{"formula": "the gas-phase reaction BiH2(OSiMe3) → BiH + SiMe3(OH)", "xc": "transition-state theory on ωB97M-V//PBE0-D3(BJ)", "remark": "not checked against measurements; the products need a change of spin", "log10 of the HPL rate constant k∞ in s⁻¹ at 200 °C": -4.7, "log10 of the HPL rate constant k∞ in s⁻¹ at 300 °C": -1.6, "log10 of the HPL rate constant k∞ in s⁻¹ at 400 °C": 0.7}
{"formula": "wurtzite GaN doped with 25% B on the cation sites", "case": "zero stress, single Ga36B12N48 SQS, lowest-energy unconstrained switching path found, 48 f.u. reversed", "xc": "DFT-LDA", "remark": "not checked against measurements", "ferroelectric switching barrier [meV per formula unit]": 102.4}
{"formula": "the reaction CH3CH(CH2)NC(CH3)O* → CH3CH(CH)NC(CH3)O* + H* on Co(0001)", "xc": "r²SCAN+rVV10//rev-vdW-DF2", "remark": "not checked against measurements", "reaction energy at infinite separation of the adsorbed species [eV]": 0.00}
{"formula": "a-InGaZnO (In:Ga:Zn = 1:3:2)", "case": "Ga atom (neighbours O at 1.80, 1.83 and 1.90 Å; H at 1.72 Å; nearest metal Ga at 3.16 Å; 1.72 Å from the defect) at an O vacancy holding one H (charge +1; as H on metal; the missing O was bonded to 2 Ga and 1 Zn; nearest metals Ga at 1.9 Å, Zn at 1.9 Å, Ga at 2.4 Å, Ga at 3.7 Å and Zn at 3.9 Å)", "xc": "r²SCAN", "remark": "such values missed their lab check; a learned potential made the glass", "nuclear quadrupole coupling constant C_Q of ⁷¹Ga [MHz]": -17.5, "asymmetry parameter η of the electric field gradient tensor": 0.82}
{"formula": "amorphous SiO2 with 4.1 OH per nm²", "case": "reaction O-[C5H15N2Si]* + Hf(NMe2)4 → O-Hf(NMe2)3* + [C5H15N2Si]NMe2 (Hf(NMe2)4 = tetrakis(dimethylamido)hafnium) at a full inhibitor layer of tris(dimethylamino)(methyl)silane (bound by SiMe(NMe2)3 + H* → SiC5H15N2* + C2H7N; 1.4 per nm²), less one molecule per cell,, 1.45 nm² cell, gas at 10 Pa", "xc": "transition-state theory on rev-vdW-DF2//r²SCAN+rVV10", "remark": "not checked against measurements; one patch of a glass that a learned potential made; the slab has a lower form; with estimated vibrations", "log10 of the site-normalized net reaction rate in s⁻¹ at 150 °C, with competing channels neglected": -15.7, "log10 of the site-normalized net reaction rate in s⁻¹ at 250 °C, with competing channels neglected": -13.8, "log10 of the site-normalized net reaction rate in s⁻¹ at 350 °C, with competing channels neglected": -12.4}
{"formula": "amorphous Ga-Zn oxide (Ga:Zn = 2:1)", "case": "H atom (neighbours Ga at 1.65 Å (which has 4 O), Ga at 1.79 Å (4 O); nearest O at 2.47 and 2.49 Å) at an O vacancy holding one H (charge 0; as H on metal; the missing O was bonded to 3 Ga; nearest metals Ga at 1.7 Å, Ga at 1.7 Å, Ga at 2.0 Å, Ga at 3.3 Å and Zn at 3.4 Å)", "xc": "LAK on r²SCAN geometries", "remark": "a learned potential made the glass; this form is never the stable one in HSE06", "s-projected atomic spin population (PAW sphere) [electrons]": 0.031}
{"formula": "amorphous gallium zinc oxide with an atomic Ga:Zn ratio of 5:1", "case": "Ga atom (neighbours O at 1.88, 1.93, 1.93 and 2.14 Å; H at 1.55 Å; nearest metal Ga at 2.88 Å; 1.55 Å from the defect) at an O vacancy holding one H (charge -1; as H on metal; the missing O was bonded to 3 Ga; nearest metals Ga at 1.6 Å, Ga at 1.8 Å, Ga at 2.1 Å, Ga at 3.4 Å and Ga at 3.4 Å)", "xc": "LAK on r²SCAN geometries", "remark": "such values missed their lab check; a learned potential made the glass; metals trap two of the electrons, and in HSE06 such forms are almost never as stable as charge +1", "nuclear quadrupole coupling constant C_Q of ⁷¹Ga [MHz]": -13.6, "asymmetry parameter η of the electric field gradient tensor": 0.71}
{"formula": "antipolar orthorhombic (Pbca) Hf0.5Zr0.5O2 with Al on 6.25% of the cation sites and compensating vacancies on 1.56% of the O sites", "case": "clamped to the polar phase's (001) plane at -2% biaxial strain, in its own lowest orientation, one quasi-random Hf15Zr15Al2O63 cell", "xc": "GGA-PBEsol", "remark": "not checked against measurements", "smallest of the three pseudocubic lattice parameters [Å]": 4.914, "intermediate-length cell edge in the pseudocubic setting [Å]": 5.126, "length of the longest pseudocubic cell edge [Å]": 5.215}